Within isotropic Eliashberg theory in r2SCAN, Ti2V2C3 [Cmmm] is found to have a T_c obtained from the isotropic Eliashberg equations with the r²SCAN functional of 0.0 K.

Within isotropic Eliashberg theory in r2SCAN, AgPt₂Ba₂ [Immm] is found to have a T_c obtained from the isotropic Eliashberg equations with the r²SCAN functional of 0.0 K.